Calculated properties

LuMoO$_{4}$ (I4$_{1}$/a)
functional: DFT-r2SCAN
theoretical E$_{g}$ (direct): 0.46 eV

BaCaZnP$_{2}$ (Cmc2$_{1}$)
functional: r2SCAN+rVV10
V/N: 24.5 A^3/atom

ZnAlAsS (R3m), temperature: 300
functional: DFT-HSE06
κ$_{L}$ along the highest-κ$_{L}$ direction (BTE, HSE06, 300 K): 17.94 W/(m·K)
average lattice thermal conductivity without isotope scattering at 300 K from the Boltzmann transport equation using HSE06: 18.47 W/(m·K)
four-phonon scattering fraction for heat-carrying phonons at 300 K (BTE, HSE06): 11.0 %
phonon mean-free-path at a normalised accumulated thermal conductivity of 0.5 at 300 K (Peierls–Boltzmann equation, HSE06): 188.8 nm
lattice thermal conductivity κ$_{a}$ at 300 K (Boltzmann transport, HSE06 hybrid functional): 17.94 W/(m·K)
b-axis lattice thermal conductivity at 300 K (HSE06, phonon BTE): 17.94 W/(m·K)

orthorhombic Ag$_{2}$SO$_{4}$ (Fddd)
functional: an optimally tuned hybrid (PBE-based)
SR exact-exchange weight from optimal tuning: 42.9 %
spread of the Wannier function used for tuning: 0.82 Å²

Y$_{2}$Ti$_{3}$O$_{9}$ (Pnma)
functional: r2SCAN+rVV10
theoretical density: 4.75 g/cm³
ΔE vs. competing phases: 55 meV atom⁻¹
cohesion energy: 7.10 eV atom⁻¹

monoclinic RbTaO$_{3}$
functional: DFT-r2SCAN
theoretical density: 6.26 g/cm³
cohesion energy: 6.27 eV atom⁻¹

Y5Ru (C2/m)
functional: DFT-r2SCAN
V/N: 29.0 A^3/atom

Sc$_{4}$As$_{3}$Se (Cmmm)
functional: DFT-r2SCAN
bulk modulus B$_{0}$: 92 GPa